DFT results

HfO4Zr (Pc), V_O-Sc_Hf complex, chemically ordered alloy, most stable configuration at every charge state | HSE06 (remark: the supercell may bias an open shell's anisotropy; not checked against measurements) | slope of the formation energy with tensile biaxial strain in the (001) plane (charge 0): 39 meV/% | slope of the formation energy with tensile strain under uniaxial stress along [100] (charge 0): 24 meV/%